Computed values

| formula | case | method | remark | shortest edge of the pseudocubic cell [Å] | middle edge of the pseudocubic cell [Å] | longest edge of the pseudocubic cell [Å] |
|---|---|---|---|---|---|---|
| La-doped monoclinic ZrO$_{2}$ (P21/c) with La on 6.25% of cation sites and charge-compensating vacancies on 1.56% of O sites | on a (111) polar-phase template at +1% epitaxial strain, in its own energetically favored orientation, one Zr$_{30}$La$_{2}$O$_{63}$ quasirandom configuration | DFT (PBEsol) | not checked against measurements | 4.976 | 5.127 | 5.332 |
| HfO$_{2}$ (Pca2₁) doped with Si at 6.25% of the cation sublattice | on a (111) polar-phase template at +2% epitaxial strain, in its own energetically favored orientation, one Hf$_{30}$Si$_{2}$O$_{64}$ quasirandom configuration | DFT (PBEsol) | not checked against measurements; the best-oriented polar phase is strongly distorted | 5.023 | 5.036 | 5.309 |
| Ge-substituted Pbca Hf$_{0.5}$Zr$_{0.5}$O$_{2}$ (antipolar orthorhombic), Ge/(all cations) = 6.25% | on a (111) polar-phase template at -2% epitaxial strain, in its own energetically favored orientation, one Hf$_{15}$Zr$_{15}$Ge$_{2}$O$_{64}$ quasirandom configuration | DFT-LDA | not checked against measurements | 4.929 | 4.970 | 5.150 |
| Hf$_{0.5}$Zr$_{0.5}$O$_{2}$, tetragonal, S.G. P42/nmc, 18.8% of cation sites occupied by Sn | fully relaxed Hf$_{13}$Zr$_{13}$Sn$_{6}$O$_{64}$ supercell, one special quasi-random structure | r2SCAN+rVV10 | not checked against measurements | 5.062 | 5.078 | 5.265 |
| P21/c phase of HfO$_{2}$ | in-plane lattice fixed to the polar phase's (001) plane at -1% biaxial strain, most stable orientation of this phase | r2SCAN+rVV10 | not checked against measurements | 4.968 | 5.179 | 5.285 |
| antipolar Pbca polymorph of ZrO$_{2}$ co-substituted with lanthanum (6.25% of metal sites) and silicon (3.12% of metal sites) and compensated by oxygen vacancies (1.56% of oxygen sites) | fully relaxed Zr$_{29}$La$_{2}$SiO$_{63}$ supercell, one special quasi-random structure | r2SCAN meta-GGA | not checked against measurements | 5.094 | 5.146 | 5.282 |
| HfO$_{2}$, antipolar o-phase (Pbca), Si on 6.25% of cation sites, 1.56% of O sites vacant and uncompensated | fully relaxed Hf$_{30}$Si$_{2}$O$_{63}$ supercell, one special quasi-random structure | r2SCAN+rVV10 | not checked against measurements | 4.980 | 5.053 | 5.199 |
| HfO$_{2}$:Mg (Pca2₁, 3.12% cation-site substitution, 1.56% of O sites vacant for charge balance) | on a (001) polar-phase template at +3% epitaxial strain, in its own energetically favored orientation, one Hf$_{31}$MgO$_{63}$ quasirandom configuration | DFT (PBEsol) | not checked against measurements | 4.931 | 5.166 | 5.377 |
| HfO$_{2}$ in the centrosymmetric orthorhombic Pbcn structure with gadolinium and cerium substituting for 6.25% and 3.12% of the cations, respectively, and charge-balancing vacancies at 1.56% of the oxygen positions | fully relaxed Hf$_{29}$Gd$_{2}$CeO$_{63}$ supercell, one special quasi-random structure | r2SCAN+rVV10 | not checked against measurements | 4.990 | 5.212 | 5.639 |
| tetragonal (P42/nmc) HfO2 with N on 9.38% of the anion sites and compensating vacancies on 4.69% of the O sites | stress-free, Hf32O55N6 cell | DFT (PBEsol) | not checked against measurements; the tetragonal cell has distorted in this method | 5.059 | 5.060 | 5.118 |
| t-phase HfO$_{2}$ (space group P42/nmc) with 6.25 cation% In and 6.25 cation% Nb | fully relaxed Hf$_{28}$In$_{2}$Nb$_{2}$O$_{64}$ supercell, one special quasi-random structure | HSE06 hybrid DFT | not checked against measurements; the tetragonal cell is distorted, and is tetragonal only on average | 5.073 | 5.077 | 5.217 |
| Sr-doped tetragonal (P42/nmc) Hf$_{0.5}$Zr$_{0.5}$O$_{2}$ with Sr on 3.12% of cation sites and compensating vacancies on 1.56% of O sites | on a (111) polar-phase template at -2% epitaxial strain, in its own energetically favored orientation, one Zr$_{16}$Hf$_{15}$SrO$_{63}$ quasirandom configuration | r2SCAN meta-GGA | not checked against measurements; the tetragonal cell is distorted, and is tetragonal only on average | 5.106 | 5.116 | 5.156 |
| aluminum and molybdenum co-doped ZrO$_{2}$, monoclinic P21/c polymorph, 12.5% and 6.25% of cation sites respectively | fully relaxed Zr$_{26}$Al$_{4}$Mo$_{2}$O$_{64}$ supercell, one special quasi-random structure | HSE06 hybrid DFT | not checked against measurements; the monoclinic phase is strongly distorted | 5.088 | 5.096 | 5.363 |
| antipolar orthorhombic (Pbca) Hf0.5Zr0.5O2 with Be on 6.25% of the cation sites and compensating vacancies on 3.12% of the O sites | stress-free, one quasi-random Hf15Zr15Be2O62 cell | r2SCAN+rVV10 | not checked against measurements | 5.027 | 5.083 | 5.206 |
| Y- and Nb-codoped o-ZrO$_{2}$ (Pca2₁), Y at 6.25% and Nb at 6.25% of the cation sublattice | on a (001) polar-phase template at 0% epitaxial strain, in its own energetically favored orientation, one Zr$_{28}$Y$_{2}$Nb$_{2}$O$_{64}$ quasirandom configuration | DFT-LDA | not checked against measurements | 5.023 | 5.039 | 5.217 |
| Sr-doped monoclinic ZrO$_{2}$ (P21/c) with Sr on 9.38% of cation sites and charge-compensating vacancies on 4.69% of O sites | fully relaxed Zr$_{29}$Sr$_{3}$O$_{61}$ supercell, one special quasi-random structure | DFT (PBEsol) | not checked against measurements | 5.186 | 5.216 | 5.343 |
| Ti-substituted Pbca ZrO$_{2}$ (antipolar orthorhombic), Ti/(all cations) = 6.25% | on a (111) polar-phase template at +3% epitaxial strain, in its own energetically favored orientation, one Zr$_{30}$Ti$_{2}$O$_{64}$ quasirandom configuration | r2SCAN+rVV10 | not checked against measurements | 5.087 | 5.128 | 5.315 |
| tetragonal (P42/nmc) Hf0.5Zr0.5O2 with Mn on 6.25% of the cation sites and compensating vacancies on 3.12% of the O sites | stress-free, one quasi-random Hf15Zr15Mn2O62 cell | DFT-LDA | not checked against measurements | 5.021 | 5.024 | 5.089 |
| polar orthorhombic (Pca21) Hf0.5Zr0.5O2 with Si on 6.25% of the cation sites | clamped to the polar phase's (111) plane at -2% biaxial strain, in its own lowest orientation, one quasi-random Hf15Zr15Si2O64 cell | r2SCAN+rVV10 | not checked against measurements | 4.975 | 5.011 | 5.262 |
| monoclinic (P21/c) Hf0.5Zr0.5O2 with Sc on 6.25% of the cation sites and F on 3.12% of the anion sites | stress-free, one quasi-random Hf15Zr15Sc2O62F2 cell | r2SCAN+rVV10 | not checked against measurements | 5.115 | 5.197 | 5.283 |
| ZrO$_{2}$:Ba (Pca2₁, 3.12% cation-site substitution, 1.56% of O sites vacant for charge balance) | on a (001) polar-phase template at -3% epitaxial strain, in its own energetically favored orientation, one Zr$_{31}$BaO$_{63}$ quasirandom configuration | r2SCAN+rVV10 | not checked against measurements | 4.910 | 5.133 | 5.346 |
| ZrO$_{2}$, tetragonal, S.G. P42/nmc, 18.8% of cation sites occupied by Ti | fully relaxed Zr$_{26}$Ti$_{6}$O$_{64}$ supercell, one special quasi-random structure | DFT-LDA | not checked against measurements; the tetragonal cell is distorted, and is tetragonal only on average | 4.993 | 4.994 | 5.143 |
| yttrium–gadolinium co-doped tetragonal Hf$_{0.5}$Zr$_{0.5}$O$_{2}$ (P42/nmc), on 6.25% and 6.25% of cation sites respectively, with 3.12% of O sites vacant as compensation | fully relaxed Hf$_{14}$Zr$_{14}$Y$_{2}$Gd$_{2}$O$_{62}$ supercell, one special quasi-random structure | DFT-LDA | not checked against measurements; the tetragonal cell is distorted, and is tetragonal only on average; nearer to cubic than to tetragonal | 5.069 | 5.077 | 5.078 |
| antipolar o-Hf$_{0.5}$Zr$_{0.5}$O$_{2}$ (Pbca) with 6.25% Al cation substitution compensated by 1.56% vacancies on the O sublattice | on a (111) polar-phase template at +2% epitaxial strain, in its own energetically favored orientation, one Hf$_{15}$Zr$_{15}$Al$_{2}$O$_{63}$ quasirandom configuration | r2SCAN+rVV10 | not checked against measurements | 5.042 | 5.093 | 5.255 |